LDA gives Sc replacing La (next to 4 Ag, 6 La and 4 Zn) in La-Ag-Zn compound La₄AgZn₃ (P4/mmm) (sublattice concentration 1/16) a density of states within about 0.4 eV of the Fermi energy of 0.953 states/eV per atom.
HSE06 predicts that a neutral Ca antisite on the Bi site in Ca₅Si₂Bi (Fmmm) (supercell of 32 atoms) has a density of states within about 0.4 eV of the Fermi energy of 0.296 states/eV per atom.